Simulation summary

| formula | space group | case | functional | result |
|---|---|---|---|---|
| La₃PSe₂ | Immm, orthorhombic | neutral lanthanum monovacancy (site 1 of 2), 30-atom cell | HSE | density of states within about 0.4 eV of the Fermi energy 0.333 states/eV per atom |
| YIn₆ | P4/nbm, tetragonal | - | r²SCAN | density of states within about 0.4 eV of the Fermi energy 0.250 states/eV per atom |
| Sc4Ru3In | P4/mmm | Ti substituting for Sc, 1 in 16 | GGA-PBEsol | density of states within about 0.4 eV of the Fermi energy 0.521 states/eV per atom |
| FeGa | R-3m | - | N12 | density of states within about 0.4 eV of the Fermi energy 0.794 states/eV per atom; degree of spin polarisation around EF -34.79 %; largest local spin magnetic moment μ_spin 2.123 μ_B |
| Ca3Pt2Rh2Ge4 | C2/m | In substituting for Ge (3-fold site), 1 in 12 | GGA-PBEsol | density of states within about 0.4 eV of the Fermi energy 0.414 states/eV per atom |
| Mg₃La₃AuIn₂ | P31m, trigonal | neutral lanthanum monovacancy, 27-atom cell | TM | density of states within about 0.4 eV of the Fermi energy 0.894 states/eV per atom |
| Zr₃NbC₄ | Cmmm, orthorhombic | - | mBEEF | density of states within about 0.4 eV of the Fermi energy 0.225 states/eV per atom |
| CaPd₁₂ | P6/mmm, hexagonal | nickel-for-palladium substitution (10-fold site), 1 in 36 | GGA-PBEsol | density of states within about 0.4 eV of the Fermi energy 1.419 states/eV per atom; degree of spin polarisation around EF -3.66 %; largest local spin magnetic moment μ_spin 0.607 μ_B |
| La₂VIr₄Si₃ | P4̄m2, tetragonal | neutral iridium self-interstitial, 30-atom cell | HISS | density of states within about 0.4 eV of the Fermi energy 0.329 states/eV per atom; degree of spin polarisation around EF -0.89 %; largest local spin magnetic moment μ_spin 1.769 μ_B |
| Hf₄NiGe₄ | C2/m, monoclinic | - | SG4 | density of states within about 0.4 eV of the Fermi energy 0.447 states/eV per atom |
| Fe₄Al₃B₂ | P4/mmm, tetragonal | - | GGA-PBEsol | density of states within about 0.4 eV of the Fermi energy 0.565 states/eV per atom |
| Sb₈Se₃ | C2/m, monoclinic | bromine-for-selenium substitution (3-fold site), 1 in 9 | rVV10 | density of states within about 0.4 eV of the Fermi energy 0.276 states/eV per atom |
| Ni3CuAl4 | Im-3m | neutral O interstitial, 32-atom cell | GGA-PBEsol | density of states within about 0.4 eV of the Fermi energy 0.332 states/eV per atom |
| CsCl-type RhIn | - | tantalum-for-rhodium substitution, 12.5% Ta | OFR2 | density of states within about 0.4 eV of the Fermi energy 0.643 states/eV per atom |
| Ti6PtAu | Pm-3 | Cu substituting for Au, 1 in 4 | SG4 | density of states within about 0.4 eV of the Fermi energy 1.215 states/eV per atom |
| AuCuSn3 | P-1 | neutral Sn vacancy (5-fold site), 30-atom cell | GGA-PBEsol | density of states within about 0.4 eV of the Fermi energy 0.427 states/eV per atom |